Simulation summary

Q: What does LAK on r2SCAN geometries give for an O atom (bonded to 1 In and 2 Ga; 2.70 Å from the defect) at an O vacancy holding one H (charge +1; as H on metal; the missing O was bonded to 2 In and 2 Ga; nearest metals In at 2.0 Å, Ga at 2.3 Å, In at 2.3 Å, Ga at 2.4 Å and In at 2.9 Å) in amorphous mixed oxide of indium, gallium and zinc in the atomic proportions 3:2:1 (remark: such values missed their lab check; a learned potential made the glass; the sign means little, as η is near 1)?
A: The quadrupole coupling C_Q of ¹⁷O is -4.52 MHz.

Task: estimate the HSE06 on r2SCAN geometries result for an O atom (bonded to 1 In and 3 Zn; 3.65 Å from the defect) at interstitial H (charge -1; as H on metal; nearest metals Zn at 1.7 Å, Zn at 1.7 Å, Zn at 1.8 Å, Zn at 2.8 Å and In at 3.2 Å) in amorphous indium zinc oxide with an atomic In:Zn ratio of 1:2 (remark: such values missed their lab check; a learned potential made the glass; it may ionize in a larger cell; usually not the lowest form at this charge).
Answer: quadrupole coupling C_Q of ¹⁷O -3.20 MHz

Q: What does HSE06 on r2SCAN geometries give for an O atom (bonded to 3 Ga; 2.89 Å from the defect) (the lower in coupling of 2 such) at an O vacancy (charge 0; the missing O was bonded to 4 Ga; nearest metals Ga at 1.4 Å, Ga at 2.0 Å, Ga at 2.1 Å, Ga at 2.2 Å and Ga at 3.4 Å) in amorphous form of Ga2O3 (remark: such values missed their lab check; a learned potential made the glass)?
A: The quadrupole coupling C_Q of ¹⁷O is 4.39 MHz.

Q: What does LAK on r2SCAN geometries give for an O atom (bonded to 1 In and 2 Zn at 1.92 to 2.33 Å) in a-InGaZnO4 model prepared by cooling at 3 K/ps (pristine, quenched model 2) (remark: such values missed their lab check; a learned potential made the glass)?
A: The quadrupole coupling C_Q of ¹⁷O is 1.55 MHz.